Calculated properties

r2SCAN gives VWTaTiC2 in Pm, monoclinic (superlattice with a 1 + 1 repeat) an average bond length from Ta to its 3 closest atoms of 2.149 Å and an average bond length from W to its 3 closest atoms of 2.105 Å.